Computed values

a collision-limit estimate on PBE0-D3(BJ) with Lindemann falloff run on the gas-phase reaction CH3CH2NCH2 → C2H5 + CH2N (remark: not checked against measurements) finished: log10(k_max / s⁻¹) at 300 °C in 100 Pa N2, with k_max an upper bound on the rate constant = -8.0
a collision-limit estimate on CCSD(T)//PBE0-D3(BJ) with Lindemann falloff run on gas-phase reaction O2 → 2 O (remark: not checked against measurements; the program warned about an electronic state) finished: log10(k_max / s⁻¹) at 300 °C in 100 Pa N2, with k_max an upper bound on the rate constant = -36.7
a collision-limit estimate on ωB97M-V//PBE0-D3(BJ) with Lindemann falloff run on gas-phase reaction Al(CH3)I2 → Al(CH3)I + I (remark: not checked against measurements) finished: log10(k_max / s⁻¹) at 300 °C in 100 Pa N2, with k_max an upper bound on the rate constant = -14.1
a collision-limit estimate on ωB97M(2)//PBE0-D3(BJ) with Lindemann falloff run on gas-phase reaction CF2C(OH)CHC(CF3)OH → CF2C(O)CHC(CF3)OH + H (remark: not checked against measurements) finished: log10(k_max / s⁻¹) at 300 °C in 100 Pa N2, with k_max an upper bound on the rate constant = -10.7
transition-state theory on r²SCAN-D4//PBE0-D3(BJ) with Lindemann falloff run on gas-phase reaction Sc(Me-amd)3 → Sc(Me-amd)2(CH3) + CH3NCNCH3, Me-amd: N,N'-dimethylacetamidinate (remark: the same calculation in ωB97M-V missed its lab check on main-group rates; the saddle lies below the separated products; a bond opens before this saddle, over an unknown barrier) finished: log10(k_max / s⁻¹) at 300 °C in 100 Pa N2, with k_max an upper bound on the rate constant = -6.9
a collision-limit estimate on ωB97M-V//PBE0-D3(BJ) with Lindemann falloff run on gas-phase reaction Al(CH3)Cl2 → Al(CH3)Cl + Cl (remark: not checked against measurements) finished: log10(k_max / s⁻¹) at 300 °C in 100 Pa N2, with k_max an upper bound on the rate constant = -29.2